Calculated properties

With r²SCAN+D3(BJ), we obtain for a neutral Ga vacancy (site 2 of 4) in In4Ga4Se7Te (space group P1) (32-atom cell) a calculated largest spacing between adjacent energy levels near the Fermi level of 0.715 eV and a calculated gap between the highest occupied and lowest unoccupied levels of 0.000 eV.